hexagonal ZnO (P63mc, no. 186), N substituting for O at an undissociated basal screw dislocation, Burgers vector 1/3⟨11-20⟩, line along ⟨11-20⟩, core structure: shuffle set, in the middle of a six-membered ring, one defect per 12.9 Å of line / r2SCAN / distance from N to its nearest atom (at the core, charge 0) 2.01 Å / Löwdin charge of N (at the core, charge 0) -1.29 e / Hirshfeld moment of N (at the core, charge 0) 0.63 μB / distance of its best site from the core's centre (charge 0) 1.2 Å / excess Voronoi volume of its best site in the clean core (charge 0) 0.6 %